{"compound": "monoclinic NaLi2Br3", "space_group": "Cc", "method": "r2SCAN", "remark": "without LO-TO splitting", "top optical phonon [cm⁻¹]": 352}
{"compound": "orthorhombic CaPdGa", "space_group": "Pnma", "method": "r2SCAN", "width of the hyperbolic range of photon energy [eV]": 0.00, "chroma C*": 8, "lightness L*": 80, "redness a*": 4, "yellowness b*": 7, "least plasma energy over polarisations [eV]": 3.29}
{"compound": "K2SrZn2O4", "space_group": "C2/m", "method": "r²SCAN with independent particles and HSE06's gap, at long wavelengths", "long-wave birefringence by independent particles": 0.100, "long-wave refractive index by independent particles": 1.76}
{"compound": "TiCuP", "space_group": "Pnma", "method": "linear response in r²SCAN", "electron-phonon coupling λ": 0.14}
{"compound": "Fe3Rh2Ga", "space_group": "P-3m1", "method": "PBE", "density [g/cm³]": 9.33, "energy above competing phases [meV/atom]": 37, "cohesive energy [eV/atom]": 5.04, "states at Fermi level [per eV per atom]": 0.24}
{"compound": "Na2SO4·H2O", "space_group": "Pmn21", "method": "PBEsol", "density [g/cm³]": 2.31}
{"compound": "orthorhombic Be2Os(CN)6", "space_group": "Immm", "method": "PBEsol", "density [g/cm³]": 2.16}
{"compound": "monoclinic Li2ZnF4", "space_group": "C2/m", "method": "Boltzmann equation in r²SCAN", "share of the lattice thermal conductivity that is tunnelling between modes at 300 K by the Boltzmann equation in r2SCAN [%]": 14, "mean lattice thermal conductivity at 300 K by the Boltzmann equation in r2SCAN [W/(m K)]": 3.36, "ratio of the lattice thermal conductivity in r2SCAN at 300 K in the best direction to that in the worst": 1.9, "lattice thermal conductivity in r2SCAN at 300 K in the worst direction [W/(m K)]": 2.13, "mean width of the phonons, as a share of their frequency, in r2SCAN at 300 K [%]": 6.5}
{"compound": "SbOF3", "space_group": "P-1", "method": "rev-vdW-DF2", "net moment [μB per atom]": 0.00}
{"compound": "monoclinic LiMn2O3(OH)3", "space_group": "Cm", "method": "r²SCAN+rVV10", "density [g/cm³]": 3.68, "energy above competing phases [meV/atom]": -1, "cohesive energy [eV/atom]": 4.47}
{"compound": "orthorhombic PbPtO2", "space_group": "Imma", "method": "HSE06", "energy of formation [eV per atom]": -0.78}
{"compound": "rhombohedral LiMgN", "space_group": "R-3m", "method": "an independent-particle absorption spectrum (r²SCAN+rVV10, shifted to HSE06's gap)", "birefringence at 589 nm": 0.140, "refractive index at 589 nm": 2.21, "calculated height of the onset of absorption above the band gap [eV]": 0.14}
{"compound": "tetragonal RbInTe2", "space_group": "I4/mcm", "system": "temperature: 300", "method": "Boltzmann equation in PET-MAD, on a structure that the potential relaxed and DFT didn't", "share of the lattice thermal conductivity that is tunnelling between modes at 300 K by the Boltzmann equation in a learned potential [%]": 5, "share of the heat-carrying phonons' scattering that is by four-phonon collisions at 300 K by the Boltzmann equation in a learned potential [%]": 15, "free path beyond which half of the heat is carried at 300 K by the Boltzmann equation in a learned potential [nm]": 12.1}
{"compound": "orthorhombic Zr2Ni3Si4", "space_group": "Cmce", "method": "r2SCAN", "energy of formation [eV per atom]": -0.81}
{"compound": "orthorhombic RbAg2VS4", "space_group": "Ama2", "method": "HSE06", "calculated band gap [eV]": 1.90}
{"compound": "cubic Na3PS4", "method": "r²SCAN+rVV10", "largest coupling of a longitudinal thickness vibration [%]": 29.6, "largest longitudinal piezoelectric stress coefficient [C/m²]": 1.11, "hydrostatic piezoelectric coefficient [pC/N]": 0.0, "largest coupling of a shear thickness vibration [%]": 81.8}
{"compound": "HfZrSe2S4", "space_group": "Pm", "method": "r²SCAN+D4", "mean electron mass [electron masses]": 0.29}
{"compound": "α-P3N5", "space_group": "C2/c", "method": "HSE06", "calculated band gap [eV]": 5.09, "lab value": "P3N5 (amorphous): optical gap = 5.1 eV (film, approximate value)"}
{"compound": "monoclinic AlWO4", "space_group": "C2/m", "method": "DD-r²SCANH with spin-orbit coupling", "calculated band gap [eV]": 2.82}
{"compound": "monoclinic AgCu3Ga6O9", "space_group": "P21/m", "system": "wavelength: 633, thickness: 10", "method": "r²SCAN, from the optical spectrum", "plasma energy of the free electrons [eV]": 3.41}
{"compound": "cubic LaCuH3", "space_group": "Pm-3m", "method": "r2SCAN", "density [g/cm³]": 6.52, "energy above competing phases [meV/atom]": 223, "cohesive energy [eV/atom]": 3.29, "states at Fermi level [per eV per atom]": 0.29}
{"compound": "Cs2Ti2O5", "space_group": "P-43m", "method": "HSE06", "calculated band gap [eV]": 5.18}
{"compound": "hexagonal Li7CBr3", "space_group": "P6/mmm", "method": "r²SCAN+rVV10", "volume [Å³ per atom]": 19.5}
{"compound": "monoclinic Na4LiSc3F14", "space_group": "C2/m", "method": "r2SCAN", "energy of formation [eV per atom]": -3.68}
{"compound": "rhombohedral LiGeBr3", "space_group": "R-3", "method": "a symmetry test for piezoelectricity", "size of the longitudinal piezoelectric coefficient d along c [pC/N]": 0.0, "largest coupling of a longitudinal thickness vibration [%]": 0.0, "largest longitudinal piezoelectric strain coefficient [pC/N]": 0.0, "largest longitudinal piezoelectric stress coefficient [C/m²]": 0.00, "largest transverse coefficient e31,f of a clamped film [C/m²]": 0.00, "largest longitudinal piezoelectric voltage coefficient [mV m/N]": 0}
{"compound": "orthorhombic CdClF", "space_group": "Pnma", "method": "the Bethe-Salpeter equation (on r²SCAN's bands)", "binding energy of the lowest singlet exciton by the Bethe-Salpeter equation [eV]": 0.441}
{"compound": "monoclinic Li2ZrTe3", "space_group": "C2/m", "method": "r2SCAN", "volume [Å³ per atom]": 26.3}
{"compound": "LaCdTl", "space_group": "P63mc", "method": "r2SCAN", "energy of formation [eV per atom]": -0.53}
{"compound": "orthorhombic LiYGe", "space_group": "Pnma", "method": "r2SCAN", "volume [Å³ per atom]": 20.0}
{"compound": "rhombohedral Be4AlAsSe4", "space_group": "R3m", "method": "r²SCAN+rVV10", "volume [Å³ per atom]": 18.3}
{"compound": "tetragonal RbY2H6", "space_group": "I4/mmm", "method": "r2SCAN", "net moment [μB per atom]": 0.00}
{"compound": "tetragonal Ta5Mo2Re", "space_group": "P4/mmm", "method": "PBE", "net moment [μB per atom]": 0.00}